1. rhombohedral Mn₈TaZr₃ [R3m], spins ferromagnetic: SOGGA (remark: doubtful: it includes the strain energy of another functional's geometry) enthalpy of formation -0.2 eV/atom
2. tetragonal Pt₃LuGe [P4mm]: MACE-MPA-0 (machine-learned potential) lowest zone-center optical phonon frequency (negative if imaginary) 61.92 cm⁻¹